First-principles data

formula & space group & theory & remark & E$_{f}$ [eV per atom] \\
\hline
orthorhombic Cd$_{2}$MgTe$_{5}$Zn$_{2}$ & Imm2 & TM & doubtful: it includes the strain energy of another functional's geometry & -0.42 \\
cubic Ba$_{3}$MgO$_{4}$ & Pm-3m & MACE-MPA-0 (machine-learned potential) & - & -2.32 \\